Calculated properties

BaCrSi2O6 (I4/mmm) was studied in r²SCAN+U, where its maximum local moment m_max equals 2.88 Bohr magnetons, its saturation magnetization equals 0.00 T and its energy advantage of parallel spin alignment over the best alternative arrangement equals -187 meV per magnetic atom.
Nb2VO6 (P21/c) was studied in r²SCAN+U, where its magnetization M equals 0.00 μ_B/atom.
K2Te5 (Cmce) was studied in r²SCAN+rVV10, where its D_calc equals 4.61 g/cm3, its decomposition energy (negative if stable) equals 30 meV atom⁻¹ and its cohesive energy equals 2.64 eV/atom.
Within r²SCAN+rVV10, Gd2OS2 (P21/c) is found to have a bulk modulus B_0 of 96 GPa.